Simulation summary

Crystal	Case	Functional	Remark	Result
the aqueous oxidation of the Ge-H bond of GeH(GeH3)2-H (a cluster model of germanium) by H2O2	1 further explicit water, etchant at 1 mol/L, one-step oxidation	ωB97M-V/SMD//B3LYP-D4	this method missed its lab check	ΔE_elec of the reactant complex vs. separated reactants -21.5 kJ/mol; electronic energy of the product complex relative to the isolated reactants -387.7 kJ/mol
the aqueous cleavage of the Si-N bond of Si(CH3)2(NH2)-NHSiH3 (a cluster model of SiCN) by H3PO4	3 further explicit waters, etchant at 1 mol/L, associative path	ωB97M-V/SMD//B3LYP-D4	this method missed its lab check	ΔE_elec of the reactant complex vs. separated reactants -90.4 kJ/mol; electronic energy of the first saddle point (Si–O bond formation) measured from the separated reactants -69.4 kJ/mol; ΔE_el (separated reactants → INT1 adduct) -95.9 kJ/mol; electronic energy of TS2 (H transfer) relative to the separated reactants -69.2 kJ/mol; electronic energy change on forming the second intermediate (an adduct) from the isolated reactants -123.0 kJ/mol; ΔE_el of the Si–N bond-breaking transition state TS3 vs. separated reactants -104.8 kJ/mol
Si–H bond scission in Si(OH)2F-H by F⁻(aq)	3 additional explicit H₂O, etchant at 1 mol L⁻¹, associative reaction path	ωB97M-V/SMD//B3LYP-D4	this method missed its lab check	ΔE_elec of the reactant complex vs. separated reactants -63.9 kJ/mol; electronic energy of the first saddle point (Si–F bond formation) measured from the separated reactants -52.2 kJ/mol; ΔE_el (separated reactants → INT1 adduct) -80.2 kJ/mol; electronic energy of the silicon–hydrogen bond cleavage transition state (TS2) referenced to the infinitely separated reactants 18.2 kJ/mol; INT2 electronic energy relative to infinitely separated reactants (bond broken, new substituent on the central atom) 7.0 kJ/mol; electronic energy of TS3 (2 H transfers) relative to the separated reactants 21.4 kJ/mol
the aqueous cleavage of the Si-O bond of SiF2-O in the ring SiF2O(SiH2O)4 (a cluster model of SiO2) by H3PO4	3 further explicit waters, etchant at 1 mol/L, associative path	ωB97M-V/SMD//B3LYP-D4	this method missed its lab check	ΔE_elec of the reactant complex vs. separated reactants -48.2 kJ/mol; electronic energy of the first saddle point (Si–O bond formation) measured from the separated reactants -46.1 kJ/mol; ΔE_el (separated reactants → INT1 adduct) -50.2 kJ/mol; electronic energy of TS2 (H transfer) relative to the separated reactants -25.9 kJ/mol; electronic energy change on forming the second intermediate (an adduct) from the isolated reactants -31.8 kJ/mol; ΔE_el of the Si–O bond-breaking transition state TS3 vs. separated reactants -24.1 kJ/mol
aqueous cleavage of the Zn-O bond of Zn(OH)(H2O)2-OZn(OH)(H2O)2 (a cluster model of an oxide of In, Ga, Zn or Sn, such as IGZO or ITO) by NH2OH (by its O)	3 additional explicit H₂O, etchant at 1 mol L⁻¹, path starting with binding of the new group at the metal center	ωB97M-V/SMD//B3LYP-D4	this method missed its lab check; includes the metal's uptake of water; the metal may hold too few waters; forms with a further bridge, which can be much lower, were left out	ΔE_elec of the reactant complex vs. separated reactants -83.0 kJ/mol; electronic energy of the first saddle point (Zn–O bond formation) measured from the separated reactants -55.3 kJ/mol; electronic energy ΔE of the intact-bond intermediate with a new non-aqua ligand on the metal, measured from the isolated reactants -81.2 kJ/mol; electronic energy of the zinc–oxygen bond cleavage transition state (TS2) referenced to the infinitely separated reactants -49.1 kJ/mol; electronic energy of the product complex relative to the isolated reactants -53.4 kJ/mol
Si–O bond-breaking step in the wet etching of SiO2 (modeled by the SiF3-OSiH3 cluster) by aqueous HF with acetic acid	reactants plus 3 explicit H2O, preformed etchant complex conc. 1 M, associative mechanism	ωB97M-V/SMD//B3LYP-D4	this method missed its lab check	ΔE_elec of the reactant complex vs. separated reactants -36.6 kJ/mol; TS1 electronic energy relative to infinitely separated reactants (Si-F bond forming, H transferring) -32.3 kJ/mol; ΔE_el (separated reactants → INT1 adduct) -74.8 kJ/mol; electronic energy of the second transition state relative to the separated reactants (Si-O forms and 2 H transfers) -43.4 kJ/mol; electronic energy change on forming the second intermediate (an adduct) from the isolated reactants -86.2 kJ/mol; ΔE_el of the Si–O bond-breaking transition state TS3 vs. separated reactants -50.5 kJ/mol
aqueous cleavage of the Sn-O bond of Sn(OH)3-OIn(OH)2(H2O) (a cluster model of an oxide of In, Ga, Zn or Sn, such as IGZO or ITO) by H2O2 (keeping its O-O bond)	3 additional explicit H₂O, etchant at 1 mol L⁻¹, path starting with binding of the new group at the metal center	ωB97M-V/SMD//B3LYP-D4	this method missed its lab check; includes the metal's uptake of water; the metal may hold too few waters; forms with a further bridge, which can be much lower, were left out	ΔE_elec of the reactant complex vs. separated reactants -143.8 kJ/mol; electronic energy of the first saddle point (Sn–O bond formation) measured from the separated reactants -144.3 kJ/mol; electronic energy of the 1st intermediate (target bond intact, non-water ligand added to the metal) minus the sum of the electronic energies of the isolated reactants -162.0 kJ/mol; electronic energy of TS2 (H transfer) relative to the separated reactants -160.1 kJ/mol; second-intermediate electronic energy (bond not yet cleaved, incoming non-water group coordinated to the metal, zero at infinitely separated reactants) -165.3 kJ/mol; ΔE_el of the Sn–O bond-breaking transition state TS3 vs. separated reactants -128.5 kJ/mol
aqueous cleavage of the Si-Si bond of Si(AsH2)(SiH3)(OH)-SiH3 (a cluster model of silicon with arsenic) by HF2⁻	3 additional explicit H₂O, etchant at 1 mol L⁻¹, associative reaction path	ωB97M-V/SMD//B3LYP-D4	this method missed its lab check	ΔE_elec of the reactant complex vs. separated reactants -43.5 kJ/mol; electronic energy of the first saddle point (Si–F bond formation) measured from the separated reactants -11.8 kJ/mol; ΔE_el (separated reactants → INT1 adduct) -34.3 kJ/mol; electronic energy of TS2 (Si–Si bond cleavage) relative to separated reactants 6.9 kJ/mol; INT2 electronic energy relative to infinitely separated reactants (bond broken, new substituent on the central atom) 9.1 kJ/mol; electronic energy of TS3 (3 H transfers) relative to the separated reactants 12.0 kJ/mol